amorphous mixed oxide of indium, gallium and zinc in the atomic proportions 1:4:1, O atom (bonded to 3 Ga; 3.02 Å from the defect) at interstitial H (charge +1; as a hydroxyl; nearest metals Ga at 2.4 Å, Ga at 2.4 Å, Ga at 2.8 Å, Zn at 2.9 Å and Ga at 3.0 Å) by DFT-r2SCAN (remark: not checked against measurements; a learned potential made the glass; without the cell's charged background, about 0.2 eV higher per unit of positive charge; with the core hole its sign may differ) -> initial-state O 1s core-level binding energy shift relative to the O average in the defect-free film -0.03 eV, O 1s binding energy shift without final-state effects, relative to the same atom in the absence of the defect -0.10 eV
amorphous In-Ga oxide (In:Ga = 1:2), O atom (bonded to 2 Ga; to 1 In and 2 Ga without the defect; 1.55 Å from the defect) at interstitial H (charge -1; as a hydroxyl; nearest metals Ga at 2.4 Å, Ga at 2.5 Å, Ga at 2.5 Å, In at 2.9 Å and Ga at 3.2 Å) by DFT-r2SCAN (remark: not checked against measurements; a learned potential made the glass; metals trap two of the electrons, and in HSE06 such forms are almost never as stable as charge +1; without the cell's charged background, about 0.2 eV higher per unit of positive charge; with the core hole its sign may differ) -> initial-state O 1s core-level binding energy shift relative to the O average in the defect-free film -0.52 eV, O 1s binding energy shift without final-state effects, relative to the same atom in the absence of the defect -0.68 eV
non-crystalline Ga-Zn oxide of metal composition Ga:Zn = 5:1, O atom (bonded to 3 Ga; 2.62 Å from the defect) at an O vacancy (charge +2; the missing O was bonded to 3 Ga; nearest metals Ga at 2.3 Å, Ga at 2.3 Å, Ga at 2.9 Å, Ga at 3.0 Å and Zn at 3.3 Å) by DFT-r2SCAN (remark: not checked against measurements; a learned potential made the glass; includes a lasting rearrangement of the glass; without the cell's charged background, about 0.2 eV higher per unit of positive charge; with the core hole its sign may differ) -> initial-state O 1s core-level binding energy shift relative to the O average in the defect-free film 0.88 eV, O 1s binding energy shift without final-state effects, relative to the same atom in the absence of the defect 0.56 eV
amorphous mixed oxide of indium, gallium and zinc in the atomic proportions 3:2:1, O atom (bonded to 4 In; 3.58 Å from the defect) at interstitial H (charge -1; as a hydroxyl; nearest metals In at 2.5 Å, In at 2.6 Å, Ga at 2.6 Å, In at 2.6 Å and In at 2.8 Å) by DFT-r2SCAN (remark: not checked against measurements; a learned potential made the glass; it may ionize in a larger cell; metals trap two of the electrons, and in HSE06 such forms are almost never as stable as charge +1; without the cell's charged background, about 0.2 eV higher per unit of positive charge; with the core hole its sign may differ) -> initial-state O 1s core-level binding energy shift relative to the O average in the defect-free film 0.39 eV, O 1s binding energy shift without final-state effects, relative to the same atom in the absence of the defect 0.11 eV
non-crystalline In-Ga oxide of metal composition In:Ga = 2:1, O atom (bonded to 2 In and 1 Ga; 3.78 Å from the defect) at an O vacancy (charge 0; the missing O was bonded to 2 In and 1 Ga; nearest metals In at 1.7 Å, Ga at 1.9 Å, In at 2.4 Å, In at 3.4 Å and In at 3.4 Å) by DFT-r2SCAN (remark: not checked against measurements; a learned potential made the glass; it may ionize in a larger cell; with the core hole its sign may differ) -> initial-state O 1s core-level binding energy shift relative to the O average in the defect-free film -0.26 eV, O 1s binding energy shift without final-state effects, relative to the same atom in the absence of the defect -0.31 eV